Q: What does RPBE on r2SCAN+rVV10 geometries give for a short-circuited Mo(110)/wurtzite Al$_{0.67}$Sc$_{0.33}$N(0001)/Mo(110) capacitor (8 cation planes thick, ordered alloy with zigzag chains of the rarer cation, bcc Mo strained to fit the film, abrupt single-domain model, with W in place of the metal of the electrode's first plane at its top interface, at the top electrode) (remark: the same calculation in r2SCAN+rVV10 missed its lab check; includes any change in the interface's bonding)?
A: The n-type Schottky barrier for P away from the electrode relative to P toward it is -0.47 eV.

Q: What does one-shot HSE06 on r2SCAN+rVV10 orbitals and geometries give for an unsupported (101) nanosheet comprising 8 cationic layers of orthorhombic Pca21-ZrO$_2$ (polar axis c, with 3 HF taken up on each face per 37 Å² cell) (remark: not checked against measurements; includes the effect of the field from its faces' net charge; the bare film is only metastable; it may have no barrier to the lower form; only metastable)?
A: The E$_{ads}$ per HF on the clean slab (negative if exothermic) is -1.858 eV.

Q: What does RPBE on r2SCAN geometries give for Y diffusion via vacancies in Ta [Im$\bar{3}$m] (on Ta's site, paired with a vacancy of Ta) (remark: the same calculation in r2SCAN missed its lab check on differences between solutes; may not be converged with the cell's size)?
A: The Q with thermal equilibrium vacancies is 2.86 eV and the activation energy of diffusion at a fixed vacancy concentration is -0.09 eV.

Task: estimate the RPBE on r2SCAN geometries result for one impact of a neutral 25 eV Ar atom on bare α-Al$_2$O$_3$(0001) (incident along the normal, on a line that passes 0.74 Å from O 0.1 Å below the top and 1.36 Å from Al at the top, slab at 0 K, at the moment of the greatest force on the projectile) (remark: not checked against measurements; one trajectory, not a mean).
Answer: E$_{pot}$ − E$_{pot}$(slab at rest, projectile at ∞) 11.73 eV

Task: estimate the RPBE//rev-vdW-DF2 result for SiH3Cl adsorbed on Si-terminated PtSi(011) (axes b < a < c) precovered with 5.1 F per nm² (1.58 nm² cell) (remark: the same calculation in rev-vdW-DF2 missed its lab check on clean surfaces).
Answer: E$_{ad}$ (negative = bound) 0.28 eV and change in adsorption energy relative to the clean surface (positive = weaker binding) 0.10 eV

Task: estimate the r2SCAN on r2SCAN+rVV10 geometries result for an F atom (in F5W; bonded to W; F-W 1.86 Å) of reacted WF6 (split into F5W (on Ga and O) and F (on Ga)) on bare β-Ga2O3(010) (coverage 0.73 per nm²) (remark: the surface is metastable, as it has a lower form; other products may be lower; less sure, as electrons probably drifted into a level that the hole pulls down).
Answer: final-state Bader charge of F, including the core-hole charge 0.06 e and extra electrons in the adsorbate's Bader volumes with the core hole relative to the ground state (overestimate of charge transfer) 0.33

Task: estimate the HSE06 result for Co on Ta's site in ferroelectric LiTaO3 [R3c] (remark: less sure for a partly filled d or f shell; the host's gap is unsure; this method missed its lab check).
Answer: (3+/-) transition level above the valence band 1.40 eV and (3+/-) transition level below the conduction band 4.03 eV

Task: estimate the r2SCAN+rVV10 with HSE06 band edges result for Au$_{i}$ in Bi$_3$SbTe$_6$ [R$\bar{3}$m] (an ordered alloy, with chemical potentials relative to the elements of 0 eV for Au) (remark: a lower state may be missing; the defect may not keep this charge in a larger cell; not checked against measurements).
Answer: defect formation energy at the valence band maximum (q = +2) 0.82 eV

Q: What does PBE0-D3(BJ)//ωB97X-D3(BJ) give for the gas-phase dissociative ionization e⁻ + PMe2(NiPr2) → PMe2⁺ + NiPr2 + 2 e⁻ (remark: not checked against measurements)?
A: The reaction threshold energy from thermochemistry at 0 K is 10.75 eV.

Task: estimate the HSE06 on r2SCAN geometries result for Zn$_2$SnO$_4$ (P$_{4122}$) doped to 1.5×10²¹ cm⁻³ with Ti on the Zn sublattice (6.25% of sites) (periodic array of neutral dopants, site beside 6 O, at the undoped r2SCAN lattice, site symmetry 2, no spin-orbit coupling) (remark: not checked against measurements).
Answer: doped-to-undoped band velocity ratio at the Fermi surface, corrected for supercell band folding 1, unfolded spectral weight at the Fermi level 98 %, projection of the band onto Ti atoms at the Fermi surface 1.2 % and Fermi-surface band character from the original atom on the dopant site, before substitution 1.1 %

Task: estimate the PBEsol at r2SCAN's lattice result for the H$_{i}$-Ga$_{Sn}$ complex in cassiterite (SnO$_2$) (charge 0, Cs symmetry, local vibrational mode: the highest of 4, mainly a stretch of O-H).
Answer: wave number within the harmonic approximation 3183 cm⁻¹

Task: estimate the HSE06 result for a H interstitial defect complexed with a vanadium-on-Si substitution in 4H-SiC [P6$_3$mc] (4H polytype, charge +1, spin 1/2, on the quasi-cubic site of Si, about C1 symmetry, nucleus: V with 1 H at 1.85 Å, 4 C at 1.89 to 2.19 Å and 3 Si at 2.55 to 2.62 Å, part of the defect and with the most spin) (remark: not checked against measurements).
Answer: ⁵¹V quadrupolar coupling constant -8.08 MHz and EFG asymmetry parameter η 0.82

Q: What does r2SCAN ΔSCF give for the Ti$_{Hf}$-Ba$_{Hf}$ complex in monoclinic HfO$_2$ (charge -2, atom: O with 1 Ti at 1.76 Å, 1 Hf at 2.11 Å and 1 Ba at 2.43 Å, 1.8 Å from the defect) (remark: such values missed their lab check)?
A: The O 1s core-level shift relative to the same site in the perfect crystal is -0.52 eV, the ΔE$_B$(O 1s) relative to the perfect-crystal O site average is -0.77 eV, the initial-state component of the oxygen 1s XPS chemical shift, referenced to the same crystallographic site in the defect-free host is -0.21 eV and the final-state relaxation contribution to the O 1s BE shift from the perfect-lattice value at the same site is -0.31 eV.

Q: What does r2SCAN+rVV10 give for the etch step F2(g) → F (on a further Ge) + F (on the site's own Ge), with none of the surface's bonds parted, though Ge-Ge is stretched to 3.0 Å (the first reaction of F2 near the Ge-Ge back bond of (*Ge)2(*GeH)GeH) on H/Ge(100)-(2×1) with H-Ge-Ge-H dimers (1.28 nm² cell) (remark: not checked against measurements)?
A: The energy of reaction (infinitely separated reactants to product) is -4.23 eV.

Task: estimate the finite-field PBEsol result for those unreacted Si-H bonds that were held in place (9 per cell) around the step Si2H6(g) → Si2H5* + H* (at two bonded surface atoms (bare Si and bare Ge)) on H/Si(110) (H-capped everywhere but the reacting site) (1.3 nm² cell) (remark: not checked against measurements; each bond is taken as a local mode).
Answer: sum of the infrared intensities of their stretching vibrations before the step, for light polarized along the surface normal 64 km/mol

Q: What does r2SCAN give for an O atom (bonded to 4 In; 3.37 Å from the defect) at an O vacancy holding two H (charge 0; as two H on metals; the missing O was bonded to 3 In; nearest metals In at 2.0 Å, In at 2.1 Å, In at 2.2 Å, In at 3.3 Å and Zn at 3.3 Å) in indium zinc oxide (amorphous, 5 In per 1 Zn) (remark: such values missed their lab check; a learned potential made the glass)?
A: The C_Q (e²qQ/h) of ¹⁷O is 3.12 MHz and the EFG asymmetry parameter η is 0.61.

Q: What does finite-field PBEsol give for those unreacted N-H bonds that were held in place (11 per cell) around the step N-MoF5* + NH3 → N-MoF4(NH2)* + HF (earlier: MoF6 binds at N-H and loses F as HF; one surface proton had also moved) on (0001) surface of β-Si$_3$N$_4$ bearing 6.0 NH$_2$ and 6.0 NH per square nanometer (1.5 nm² cell) (remark: not checked against measurements; the product may have lower forms; each bond is taken as a local mode)?
A: The total infrared stretching intensity after the reaction step, polarised perpendicular to the surface is 133 km/mol.

Task: estimate the PBEsol + Landauer transport result for Co at the Σ17 (410)[001] symmetric tilt grain boundary in fcc Cu (substituting for Cu, 1.26 solute atoms per nm²) (remark: the same calculation in r2SCAN missed its lab check on pure metals' clean boundaries; the functionals differ widely on the added resistance; what a magnetic solute adds depends strongly on the functional; may not be converged).
Answer: spin-resolved specific resistance (spin up) 0.269 fΩ m² and spin-down areal resistance 0.630 fΩ m²

Q: What does r2SCAN give for interstitial In diffusion in NbB$_2$ [P6/mmm]?
A: The QTAIM charge of In in the ground-state configuration is 0.02 e, the magnetic moment of In in the lowest-energy state is 0 μB, the relaxation volume in the lowest-energy state is 29.4 Å³, the d$_{min}$(In-B) in the lowest-energy configuration is 2.09 Å and the d$_{min}$(In-Nb) in the lowest-energy configuration is 2.65 Å.

Q: What does r2SCAN ΔSCF give for an In atom (neighbours O at 2.14, 2.21, 2.21, 2.21, 2.28 and 2.29 Å; nearest metal Ga at 3.05 Å; 3.4 Å from the defect) at interstitial H (charge +1; as a hydroxyl; nearest metals Zn at 2.3 Å, Ga at 2.5 Å, In at 2.6 Å, In at 3.4 Å and In at 3.4 Å) in amorphous mixed oxide of indium, gallium and zinc in the atomic proportions 4:1:1 (remark: not checked against measurements; a learned potential made the glass; includes a lasting rearrangement of the glass; without the cell's charged background, about 0.2 eV higher per unit of positive charge)?
A: The In 3d BE shift vs. mean In BE of the defect-free film is 0.10 eV.

Task: estimate the RPBE//r2SCAN+rVV10 result for the reaction Si(Me2amd)2* + H(Me2amd)(g) → Si(Me2amd)3* + H* (on O) (Me2amd = N,N'-dimethylacetamidinate) at a top Si atom (originally bonded to 4 O) on amorphous SiO$_2$ at a free-OH density of 1.4 nm⁻² (1.45 nm² cell) (remark: not checked against measurements; a state may be metastable; another Si also takes a fifth neighbour, which the equation doesn't show; one patch of a glass that a learned potential made; the site is in a strained three-membered ring; the surface is metastable, as it has a lower form).
Answer: ΔE$_{uptake}$ of the ligand 1.38 eV

Task: estimate the ωB97M-V//ωB97X-D3(BJ) result for the gas-phase ligand exchange BBr3 + SiH(CH3)3 → BHBr2 + SiBr(CH3)3 (remark: not checked against measurements).
Answer: ΔH$_r$(T = 298 K) -50.4 kJ mol⁻¹, ΔG$_{rxn}$ (100 °C, 1 bar) -53.8 kJ mol⁻¹, ΔG$_{rxn}$ (200 °C, 1 bar) -54.7 kJ mol⁻¹, ΔG$_{rxn}$ (300 °C, 1 bar) -55.6 kJ mol⁻¹ and ΔG$_{rxn}$ (400 °C, 1 bar) -56.6 kJ mol⁻¹

Q: What does optB88-vdW//rev-vdW-DF2 give for H transfer to the surface (Si$_3$H$_8$* → SiH$_3$SiH$_2$SiH$_2$* + H*) on the Si-terminated (112) slab of tetragonal MoSi$_2$ with a preadsorbed Br layer of 6.5 atoms nm⁻² (1.24 nm² cell) (remark: the same calculation in rev-vdW-DF2 missed its lab check on clean surfaces' barriers; the layer has a lower arrangement that the search missed; the surface itself rearranges; the layer rearranges into a higher form than its reference, and a lower one may exist)?
A: The E$_{TS}$ relative to the gas-phase reactant is 0.57 eV.

Task: estimate the r2SCAN+rVV10 result for the reaction Zn-O + CH3OH → Zn-OCH3 + H-O of one molecule with one Zn-O bond in InGaZnO$_4$ (amorphous) (at one 1.97 Å bond picked for a low transition state, with the attacked Zn bonded to 4 O, and the leaving O to 2 Zn and 2 In at angles of 84°, 113° and 166° to the bond) (remark: this method missed its lab check on reaction energies; a learned potential made the glass; other bonds change too; the search is unsure in glasses with a metal).
Answer: ΔG$_r$ (T = 25 °C, p$_i$ = 1 bar for every gas) 1.10 eV, ΔG$_r$ (T = 400 °C, p$_i$ = 1 bar for every gas) 1.86 eV and ΔG$_r$ (T = 900 °C, p$_i$ = 1 bar for every gas) 2.84 eV